| compound | symmetry | case | measured | method | result |
|---|---|---|---|---|---|
| Nd4ZnTe3 | Pm-3m | - | - | r2SCAN+rVV10, from the optical spectrum | ωp,intra 2.61 eV |
| intermetallic Rh2In5 | P63/mmc | - | - | rev-vdW-DF2 | ρ 9.26 g/cc; formation energy ΔEcp relative to the most competing phases 54 meV/atom; N(EF) 0.17 per eV per atom |
| rock-salt SrO | Fm-3m | - | thermal conductivity = 0.12 W/(cm K), or 12 W/(m K) (rocksalt, 298 K) | Boltzmann equation in r2SCAN | proportion of the phonon thermal conductivity due to interband tunnelling at 300 K in r2SCAN 0.83 %; r2SCAN Boltzmann-transport lattice thermal conductivity anisotropy (highest/lowest direction) at 300 K 1.00; smallest eigenvalue of the κL tensor at 300 K (r2SCAN-BTE) 13.44 W/m-K; average frequency-normalised phonon broadening at 300 K at the r2SCAN level 2.9 %; orientation-averaged phonon thermal conductivity at 300 K from r²SCAN Boltzmann transport calculations 13.44 W/m-K |
| γ-N3Nb4 | I4/mmm | - | - | r2SCAN, intrinsic part, bands filled at 300 K | collinear spin Hall conductivity from r2SCAN with spins parallel to the spin current 69 ħ/e S/cm; spin-Hall conductivity (SHC) at the r²SCAN level -113 ħ/e S/cm |
| zinc cobaltite | Fd-3m | temperature: 300 | - | Boltzmann equation in r2SCAN | Tr(κL)/3 (r2SCAN, T = 300 K) 57.78 W/m-K; smallest eigenvalue of the κL tensor at 300 K (r2SCAN-BTE) 57.78 W/m-K; r2SCAN Boltzmann-transport lattice thermal conductivity anisotropy (highest/lowest direction) at 300 K 1.00; r2SCAN BTE mode-averaged phonon linewidth normalized by frequency at 300 K 0.32 %; ratio of coherence conductivity κc to total lattice thermal conductivity κL at 300 K (BTE with the r2SCAN functional) 1.17 % |
| intermetallic Dy2Fe14Al3 | R-3m | (11-20)-oriented surface | - | r2SCAN meta-GGA | surface energy σ 1.87 J/m^2 |
| CaO6Sb3 | R-3 | - | - | r2SCAN meta-GGA | ρ 5.25 g/cc; formation energy ΔEcp relative to the most competing phases 237 meV/atom; energy of cohesion 4.32 eV atom⁻¹; N(EF) 0.30 per eV per atom |
| CsAuTe | Pmma | - | - | G₀W₀@r2SCAN (with r2SCAN's spin-orbit coupling added) | computed direct bandgap Eg,dir (G0W0 with SOC) 2.27 eV; computed offset of the smallest direct gap above the band gap in G0W0 with SOC 0.00 eV |